{"formula": "(101)-oriented LaCoAl₄ surface", "sg": "Pmma, orthorhombic", "case": "top layer half a plane of Al, then La", "xc": "r2SCAN", "outer atoms move out from slab middle (Al) [Å]": -0.09}